Simulation summary

* monoclinic Na2CeCoF8 [P2/m, no. 10]: r2SCAN+U largest spin magnetic moment in an atom-centered sphere 2.62 μ_B
* monoclinic Tl3Mn2UTe6 [C2/m, no. 12]: r2SCAN+rVV10 largest spin magnetic moment in an atom-centered sphere 4.42 μ_B
* orthorhombic CrNi2B4 [Immm, no. 71]: r2SCAN largest spin magnetic moment in an atom-centered sphere 1.76 μ_B
* Fe2MnGe [Fm-3m]: r2SCAN largest spin magnetic moment in an atom-centered sphere 2.97 μ_B